Calculated properties

Crystal	Symmetry	Case	Functional	Mean-field estimate of the Curie point from J_ij fitted to spin-configuration energies [K]
chromium(III) oxide chloride (CrOCl)	#59	transition: Curie	r2SCAN+U+rVV10 fit to orders, mean field	127